Calculated properties

[r²SCAN+rVV10] aniline adsorbed on bare bixbyite In2O3(111), undissociated, 0.56 molecules/nm²: shortest N(adsorbate)-In(surface) bond length = 2.43 angstrom, d_min(H···O) for N-H···O hydrogen bonds donated by the adsorbate = 2.07 angstrom, largest N-H bond length change upon adsorption = 0.016 angstrom
[r²SCAN+rVV10] HNMe2 adsorbed on bare InP(110), undissociated, 0.68 molecules/nm²: shortest N(adsorbate)-In(surface) bond length = 2.35 angstrom, largest C-N bond length change upon adsorption = 0.020 angstrom, largest N-H bond length change upon adsorption = 0.010 angstrom
[r²SCAN+rVV10] atomic N adsorbed on bare amorphous InGaZnO4, 0.86 adsorbates per nm² (remark: one small patch, and a learned potential made the glass; a bond of the surface opens): shortest N(adsorbate)-In(surface) bond length = 2.10 angstrom, shortest N(adsorbate)-Zn(surface) bond length = 2.07 angstrom, shortest N(adsorbate)-O(surface) bond length = 1.35 angstrom